{"compound": "a Ge vacancy near the interface of SiO2 on Ge(001)", "system": "0.8 Å into the Ge from interface 1, at a site bonded to 2 Ge + 2 O", "method": "hybrid DFT (HSE06)", "remark": "one site in one model; the defect moves or rebonds away from this site", "total spin magnetic moment (q = -3) [Bohr magnetons]": 1, "shortest interatomic distance across the vacant site, O-Ge, for charge state q = -3 [angstrom]": 1.81, "maximum Hirshfeld spin moment on a single atom (Ge), charge state -3 [Bohr magnetons]": 0.16}
{"compound": "bare AlN(101̄0)", "system": "band of the antisymmetric C-H stretch of CH3 bonded to N (mixed with the C-H stretch of CH3 bonded to N; the 3rd highest in wavenumber of 3 such; 2 modes per cell) at the reacting site after the step Hf(NMe2)4 → Hf(NMe2)3* + NMe2*, 0.9 nm² cell", "method": "DFT-PBEsol", "remark": "not checked against measurements; the product may have lower forms", "out-of-plane IR intensity per cell [km/mol]": 34}
{"compound": "oxygen interstitial defect in amorphous In-Ga-Zn oxide of metal composition In:Ga:Zn = 2:1:2", "system": "at a site where it rests at charge 0 as a peroxide ion, with O bonded to Zn at 1.94 Å, Zn at 1.95 Å, and O bonded to Ga at 1.90 Å, Zn at 2.10 Å", "method": "HISS", "remark": "a learned potential made the glass; not checked against measurements, and a related check on crystals missed; a single hole may be bound too weakly; one site in one model; includes a lasting rearrangement of the glass; a lower form of another sort isn't counted", "effective U of the defect [eV]": -1.14}
{"compound": "In_5/m-HfO₂(1̄11) with 2.3 terminal OH/nm² and 2.3 bridging OH/nm²", "system": "lowest heaped or upright form", "method": "r2SCAN+rVV10", "shortest In-In distance in the cluster [angstrom]": 2.80, "shortest interatomic distance to O in the surface [angstrom]": 2.30, "Q_Bader of the cluster [e]": 0.66, "total Hirshfeld spin moment of the cluster [Bohr magnetons]": 0.7, "adhesion energy relative to the free cluster frozen in its supported geometry (positive = bound) [eV]": 3.80}